{"formula": "Cl3 Mg3 Sb1", "sg": "Pm-3m", "xc": "r²SCAN+rVV10", "enthalpy of formation [eV/atom]": -1.5}
{"formula": "KMo3Te3", "sg": "P63/m", "xc": "r²SCAN+rVV10", "enthalpy of formation [eV/atom]": -0.6}